Q: What does HSE06 give for a neutral Zn-on-Ir antisite (ZnIr) in cubic IrYZn4 (space group #216) (24-atom cell)?
A: The calculated energy separation between the highest filled and lowest empty states is 0.000 eV.

Q: What does r2SCAN give for a S atom occupying an O lattice site (SO) in scrutinyite (O2Pb) (1 in 16)?
A: The calculated energy separation between the highest filled and lowest empty states is 0.021 eV.

Q: What does PBEsol give for an As atom occupying a Se lattice site (As_{Se}) in cubic Co3Se4V (space group #215) (25% As)?
A: The calculated energy separation between the highest filled and lowest empty states is 0.000 eV.

Task: estimate the DD-RSH-CAM result for Cd substituting for Ag in KAgF4 (space group I4/mcm) (1 in 4).
Answer: calculated energy separation between the highest filled and lowest empty states 5.233 eV, total spin moment ms of the cell 1 μB and max. atomic spin moment ms 0.221 μB

Q: What does HSEsol give for a Se atom occupying a Ge lattice site (SeGe) in hexagonal GeSb4Te7 (space group #164) (1 in 4) (remark: doubtful: the moment doesn't fit the electron count, so bands are partly filled on this k-mesh)?
A: The calculated energy separation between the highest filled and lowest empty states is 0.000 eV, the total spin moment ms of the cell is 1 μB and the max. atomic spin moment ms is 0.283 μB.

Q: What does r²SCAN+D3(BJ)-ATM give for a Si atom occupying a P lattice site (SiP) (8-fold site) in monoclinic Cd2P4Sr3 (space group #12) (1 in 16) (remark: doubtful: the moment doesn't fit the electron count, so bands are partly filled on this k-mesh)?
A: The calculated energy separation between the highest filled and lowest empty states is 0.000 eV.

Task: estimate the LDA result for an As atom occupying a S lattice site (AsS) (6-fold site) in monoclinic AgBi2FS3 (space group #11) (1 in 12).
Answer: calculated energy separation between the highest filled and lowest empty states 0.000 eV

Task: estimate the DD-RSH-CAM result for a P atom occupying an O lattice site (PO) (site 2 of 3) in monoclinic CsH3Li2O3 (space group #11) (16.7% P).
Answer: calculated energy separation between the highest filled and lowest empty states 3.481 eV, total spin moment ms of the cell 1 μB and max. atomic spin moment ms 0.115 μB

Q: What does HSE06 give for a neutral In monovacancy (VIn) in orthorhombic In2MoO8Sn (space group #65) (24-atom cell)?
A: The calculated energy separation between the highest filled and lowest empty states is 1.544 eV, the total spin moment ms of the cell is 3 μB and the max. atomic spin moment ms is 0.649 μB.

Q: What does LDA give for triclinic Pb7Se3SnTe5 (space group #1)?
A: The calculated energy separation between the highest filled and lowest empty states is 0.070 eV.

Task: estimate the rev-vdW-DF2 result for In substituting for Mn (next to 4 Br and 2 S) in MnBiS2Br (space group C2/m) (1 in 6) (remark: not the ground state).
Answer: calculated energy separation between the highest filled and lowest empty states 0.091 eV

Q: What does PBEsol give for a neutral P monovacancy (VP) (site 1 of 3) in monoclinic Ga6InP3Sb4 (space group #8) (42-atom cell)?
A: The calculated energy separation between the highest filled and lowest empty states is 0.000 eV.

Task: estimate the LDA result for a Mn atom occupying a Te lattice site (MnTe) (site 3 of 3) in alpha-As2Te3 (space group #12) (1 in 18) (remark: doubtful: the moment doesn't fit the electron count, so bands are partly filled on this k-mesh).
Answer: calculated energy separation between the highest filled and lowest empty states 0.000 eV

Task: estimate the HSE06 result for a Bi atom occupying a Ta lattice site (Bi_{Ta}) (site 3 of 3) in trigonal N7Nb2Ta3V2 (space group #156) (16.7% Bi).
Answer: calculated energy separation between the highest filled and lowest empty states 0.000 eV

Task: estimate the r²SCAN-L result for triclinic As4Ga3In3P2 (space group #1).
Answer: calculated energy separation between the highest filled and lowest empty states 0.138 eV

Task: estimate the HSE06 result for Ni substituting for Ge in rutile GeO2 (space group P42/mnm) (1 in 16).
Answer: calculated energy separation between the highest filled and lowest empty states 2.357 eV

Q: What does HSE06 give for Se substituting for C (site 1 of 7) in 21R-SiC (space group R3m) (14.3% Se)?
A: The calculated energy separation between the highest filled and lowest empty states is 0.000 eV.

Task: estimate the PBEsol result for a neutral K monovacancy (VK) in tetragonal FeGeK2Te4 (space group #121) (32-atom cell) (remark: doubtful: the moment doesn't fit the electron count, so bands are partly filled on this k-mesh).
Answer: calculated energy separation between the highest filled and lowest empty states 0.000 eV

Task: estimate the LDA result for Zn substituting for Co in Mg2CrCo3S8 (space group R-3m) (1 in 6) (remark: not the ground state; doubtful: the moment doesn't fit the electron count, so bands are partly filled on this k-mesh).
Answer: calculated energy separation between the highest filled and lowest empty states 0.000 eV

Task: estimate the LDA result for a P atom occupying a Si lattice site (PSi) (site 4 of 8) in monoclinic GeSi4Sn (space group #6) (1 in 16).
Answer: calculated energy separation between the highest filled and lowest empty states 0.000 eV

Q: What does HSE06 give for a N atom occupying an As lattice site (NAs) (next to 4 In) in monoclinic As2Ga2In3Sb3 (space group #5) (1 in 6)?
A: The calculated energy separation between the highest filled and lowest empty states is 0.000 eV.

Q: What does HSE06 give for a neutral Bi-on-Pt antisite (BiPt) in tetragonal BiHf2InPt2 (space group #122) (24-atom cell)?
A: The calculated energy separation between the highest filled and lowest empty states is 0.000 eV.

Task: estimate the LDA result for a neutral Sb-on-As antisite (SbAs) (site 2 of 3) in triclinic As3In6P2Sb (space group #1) (24-atom cell).
Answer: calculated energy separation between the highest filled and lowest empty states 0.000 eV

Q: What does HSE06 give for Au substituting for Ge (site 4 of 5) in SnGe5SeTe5 (space group P1) (1 in 10)?
A: The calculated energy separation between the highest filled and lowest empty states is 0.000 eV.

Task: estimate the PBEsol result for neutral H in an interstitial position (H_{i}) in rhombohedral Pb2SeSn2Te3 (space group #166) (32-atom cell).
Answer: calculated energy separation between the highest filled and lowest empty states 0.000 eV

Q: What does PBEsol+D3(BJ) give for a Si atom occupying a Sb lattice site (SiSb) in hexagonal BaCuSb (space group #194) (1 in 8)?
A: The calculated energy separation between the highest filled and lowest empty states is 0.000 eV.

Q: What does DD-r²SCANH give for Tl substituting for Sn in RbSnCl3 (space group R-3) (25% Tl)?
A: The calculated energy separation between the highest filled and lowest empty states is 2.585 eV, the total spin moment ms of the cell is 1 μB and the max. atomic spin moment ms is 0.324 μB.

Q: What does CAM-B3LYP give for a neutral C monovacancy (VC) (site 4 of 4) in orthorhombic C7GeSi8 (space group #38) (32-atom cell) (remark: doubtful)?
A: The calculated energy separation between the highest filled and lowest empty states is 0.000 eV.

Task: estimate the HSE06 result for a Be atom occupying a B lattice site (BeB) in cubic BIn3N4 (space group #215) (1 in 8) (remark: doubtful: the run may have ended in a false, metastable or unconverged electronic or spin state).
Answer: calculated energy separation between the highest filled and lowest empty states 0.000 eV

Task: estimate the LDA result for orthorhombic ordered Si0.5Ge0.5 (space group #59).
Answer: calculated energy separation between the highest filled and lowest empty states 0.090 eV

Task: estimate the HSE06 result for a Ga atom occupying a Hg lattice site (GaHg) (site 3 of 4) in monoclinic CdHg2Te3 (space group #6) (1 in 8).
Answer: calculated energy separation between the highest filled and lowest empty states 0.000 eV

Task: estimate the B3LYP result for a neutral Cu interstitial in BaInVF6 (space group P3m1) (27-atom cell).
Answer: calculated energy separation between the highest filled and lowest empty states 0.471 eV, total spin moment ms of the cell 7 μB and max. atomic spin moment ms 1.910 μB